Simulation summary

formula  case  theory  remark  result
amorphous HfO2 with 6.7 OH per nm²  (cyclopentadienyl)indium adsorbed on a full inhibitor layer of (dimethylamino)trimethylsilane (bound by SiMe3(NMe2) + H* → SiC3H9* + C2H7N; 2.5 per nm²), less one molecule per cell,, 1.19 nm² cell  transition-state theory on optB88-vdW//r2SCAN+rVV10  not checked against measurements; one patch of a glass that a learned potential made; with estimated vibrations  activation energy of non-dissociative desorption at 250 °C (Arrhenius) 0.75 eV; base-10 logarithm of the rate constant for desorption of the intact molecule in s⁻¹ at 150 °C 7.1; base-10 logarithm of the rate constant for desorption of the intact molecule in s⁻¹ at 250 °C 8.9; base-10 logarithm of the rate constant for desorption of the intact molecule in s⁻¹ at 350 °C 10.0
clean rhodium (111) surface  tetrakis(dimethylamido)hafnium adsorbed on a full inhibitor layer of aniline (bound by aniline → C6H6N* + ½ H2; 3.0 per nm²), 0.99 nm² cell  transition-state theory on r2SCAN+rVV10  not checked against measurements; r2SCAN+rVV10's magnetism here may be an artefact; with estimated vibrations  activation energy of non-dissociative desorption at 250 °C (Arrhenius) 1.00 eV; base-10 logarithm of the Arrhenius A factor for non-dissociative desorption in s⁻¹ at 250 °C 19.1; base-10 logarithm of the rate constant for desorption of the intact molecule in s⁻¹ at 150 °C 7.1; base-10 logarithm of the rate constant for desorption of the intact molecule in s⁻¹ at 250 °C 9.4; base-10 logarithm of the rate constant for desorption of the intact molecule in s⁻¹ at 350 °C 11.0
clean copper (111) surface  RuO4 adsorbed on a full inhibitor layer of butyltrihydroxysilane (bound by Si(nBu)(OH)3 → SiC4H11O3* + ½ H2; 5.4 per nm²), 1.48 nm² cell  transition-state theory on optB88-vdW//r2SCAN+rVV10  not checked against measurements; the reference layer relaxed to a lower form; with estimated vibrations  activation energy of non-dissociative desorption at 250 °C (Arrhenius) 0.39 eV; base-10 logarithm of the rate constant for desorption of the intact molecule in s⁻¹ at 150 °C 10.8; base-10 logarithm of the rate constant for desorption of the intact molecule in s⁻¹ at 250 °C 11.7; base-10 logarithm of the rate constant for desorption of the intact molecule in s⁻¹ at 350 °C 12.3
OH-terminated amorphous InGaZnO4 (6.9 OH nm⁻²)  RuO4 adsorbed, 1.16 nm² cell  transition-state theory on HSE06-D3(BJ)//r2SCAN+rVV10  not checked against measurements; one patch of a glass that a learned potential made; the slab has a lower form  activation energy of non-dissociative desorption at 250 °C (Arrhenius) 0.73 eV; base-10 logarithm of the rate constant for desorption of the intact molecule in s⁻¹ at 150 °C 8.3; base-10 logarithm of the rate constant for desorption of the intact molecule in s⁻¹ at 250 °C 9.9; base-10 logarithm of the rate constant for desorption of the intact molecule in s⁻¹ at 350 °C 11.0; base-10 logarithm of the rate constant for desorption of the intact molecule in s⁻¹ at 450 °C 11.8
OH-terminated amorphous SiO2 (4.1 OH nm⁻²)  bis(ethylcyclopentadienyl)ruthenium adsorbed on a full inhibitor layer of (dimethylamino)dimethyl(3,3,3-trifluoropropyl)silane (bound by SiMe2(C2H4CF3)(NMe2) + H* → SiC5H10F3* + C2H7N; 2.1 per nm²), 1.45 nm² cell  transition-state theory on optB88-vdW//r2SCAN+rVV10  not checked against measurements; one patch of a glass that a learned potential made; the slab has a lower form; with estimated vibrations  activation energy of non-dissociative desorption at 250 °C (Arrhenius) 0.98 eV; base-10 logarithm of the rate constant for desorption of the intact molecule in s⁻¹ at 150 °C 6.5; base-10 logarithm of the rate constant for desorption of the intact molecule in s⁻¹ at 250 °C 8.8; base-10 logarithm of the rate constant for desorption of the intact molecule in s⁻¹ at 350 °C 10.3
clean tungsten (110) surface  bis(acetylacetonato)dioxomolybdenum adsorbed on a full inhibitor layer of acetic acid (bound by AcOH → C2H3O2* + ½ H2; 7.4 per nm²), 1.48 nm² cell  transition-state theory on r2SCAN+rVV10  not checked against measurements; with estimated vibrations  activation energy of non-dissociative desorption at 250 °C (Arrhenius) 0.70 eV; base-10 logarithm of the Arrhenius A factor for non-dissociative desorption in s⁻¹ at 250 °C 18.6; base-10 logarithm of the rate constant for desorption of the intact molecule in s⁻¹ at 150 °C 10.1; base-10 logarithm of the rate constant for desorption of the intact molecule in s⁻¹ at 250 °C 11.8; base-10 logarithm of the rate constant for desorption of the intact molecule in s⁻¹ at 350 °C 12.9
clean ruthenium (0001) surface  RuO4 adsorbed on a full inhibitor layer of benzenethiol (bound by PhSH → C6H5S* + ½ H2; 1.9 per nm²), 1.57 nm² cell  transition-state theory on r2SCAN+rVV10  not checked against measurements; with estimated vibrations  activation energy of non-dissociative desorption at 250 °C (Arrhenius) 2.05 eV; base-10 logarithm of the Arrhenius A factor for non-dissociative desorption in s⁻¹ at 250 °C 17.7; base-10 logarithm of the rate constant for desorption of the intact molecule in s⁻¹ at 150 °C -6.8; base-10 logarithm of the rate constant for desorption of the intact molecule in s⁻¹ at 250 °C -2.1; base-10 logarithm of the rate constant for desorption of the intact molecule in s⁻¹ at 350 °C 1.1
bare TiN(100) surface  bis(ethylcyclopentadienyl)ruthenium adsorbed on a full inhibitor layer of iodoethane (bound by EtI → C2H5* + I*; 1.7 per nm²), less one molecule per cell,, 1.78 nm² cell  transition-state theory on rev-vdW-DF2//r2SCAN+rVV10  not checked against measurements; with estimated vibrations  activation energy of non-dissociative desorption at 250 °C (Arrhenius) 1.23 eV; base-10 logarithm of the rate constant for desorption of the intact molecule in s⁻¹ at 150 °C 3.6; base-10 logarithm of the rate constant for desorption of the intact molecule in s⁻¹ at 250 °C 6.4; base-10 logarithm of the rate constant for desorption of the intact molecule in s⁻¹ at 350 °C 8.3